Simulation summary

According to r²SCAN+rVV10, polar orthorhombic (Pca21) HfO2 ((111) film at +1% biaxial strain) has a mean Born charge of hafnium of 5.20 e and a mean Born charge of oxygen of -2.60 e.

At the r²SCAN+rVV10 level, polar orthorhombic (Pca21) HfO2 with N on 3.12% of the anion sites and compensating vacancies on 1.56% of the O sites ((111) film at +2% biaxial strain, Hf32O61N2 cell) shows a mean Born charge of hafnium of 5.15 e, a mean Born charge of oxygen of -2.60 e and a mean Born charge of nitrogen of -3.04 e.

At the r²SCAN+rVV10 level, N-doped tetragonal (P42/nmc) Hf₀.₅Zr₀.₅O₂ with N on 3.12% of anion sites and charge-compensating O vacancies on 1.56% of O sites (no applied stress, one SQS realization with cell contents Hf₁₆Zr₁₆O₆₁N₂) shows a mean Born charge of hafnium of 5.29 e, a mean Born charge of zirconium of 5.37 e, a mean Born charge of oxygen of -2.69 e and a mean Born charge of nitrogen of -3.29 e.

According to r²SCAN+rVV10, monoclinic (P21/c) Hf0.5Zr0.5O2 with uncompensated vacancies on 3.12% of the O sites (clamped to the polar phase's (001) plane at 0% biaxial strain, in its own lowest orientation, one quasi-random Hf16Zr16O62 cell) has a mean Born charge of hafnium of 5.28 e, a mean Born charge of zirconium of 5.00 e and a mean Born charge of oxygen of -2.65 e.

At the r²SCAN+rVV10 level, the monoclinic P21/c phase of HfO₂ with 1.56% uncompensated vacancies on the O sublattice (Hf₃₂O₆₃ supercell in its lowest-energy orientation, clamped to the -2% biaxially strained (001) plane of the polar phase) shows a mean Born charge of hafnium of 5.11 e and a mean Born charge of oxygen of -2.60 e.

At the r²SCAN+rVV10 level, t-Hf₀.₅Zr₀.₅O₂ (space group P42/nmc) with uncompensated vacancies on 1.56% of the O sublattice (epitaxially strained to the (111) plane of the polar phase at -2% biaxial strain, in its own lowest-energy orientation, single Hf₁₆Zr₁₆O₆₃ SQS) (remark: the tetragonal cell is distorted, and is tetragonal only on average) shows a mean Born charge of hafnium of 5.19 e, a mean Born charge of zirconium of 5.13 e and a mean Born charge of oxygen of -2.62 e.

According to r²SCAN+rVV10, the monoclinic P21/c phase of HfO₂ with 3.12% uncompensated vacancies on the O sublattice (Hf₃₂O₆₂ supercell in its lowest-energy orientation, clamped to the 0% biaxially strained (001) plane of the polar phase) has a mean Born charge of hafnium of 5.05 e and a mean Born charge of oxygen of -2.61 e.

At the r²SCAN+rVV10 level, polar Pca2₁ orthorhombic Hf₀.₅Zr₀.₅O₂ ((001)-oriented film at -3% biaxial strain, single Hf₁₆Zr₁₆O₆₄ special quasirandom structure) shows a mean Born charge of hafnium of 5.25 e, a mean Born charge of zirconium of 5.35 e and a mean Born charge of oxygen of -2.65 e.

According to r²SCAN+rVV10, O-deficient orthorhombic Pca2_1 Hf₀.₇₅Zr₀.₂₅O₂ with uncompensated vacancies on 3.12% of the O sites (no applied stress, one SQS realization with cell contents Hf₂₄Zr₈O₆₂) has a mean Born charge of hafnium of 5.25 e, a mean Born charge of zirconium of 4.92 e and a mean Born charge of oxygen of -2.67 e.

According to r²SCAN+rVV10, polar orthorhombic (Pca21) Hf0.5Zr0.5O2 with N on 3.12% of the anion sites and compensating vacancies on 1.56% of the O sites ((001) film at +2% biaxial strain, one quasi-random Hf16Zr16O61N2 cell) has a mean Born charge of hafnium of 5.21 e, a mean Born charge of zirconium of 5.26 e, a mean Born charge of oxygen of -2.64 e and a mean Born charge of nitrogen of -3.09 e.

At the r²SCAN+rVV10 level, monoclinic (P21/c) HfO2 with N on 3.12% of the anion sites and F on 3.12% of the anion sites (stress-free, Hf32O60N2F2 cell) shows a mean Born charge of hafnium of 5.11 e, a mean Born charge of oxygen of -2.57 e, a mean Born charge of nitrogen of -3.10 e and a mean Born charge of fluorine of -1.58 e.

At the r²SCAN+rVV10 level, O-deficient orthorhombic Pca2_1 HfO₂ with uncompensated vacancies on 6.25% of the O sites (Hf₃₂O₆₀ supercell, zero stress) shows a mean Born charge of hafnium of 5.04 e and a mean Born charge of oxygen of -2.69 e.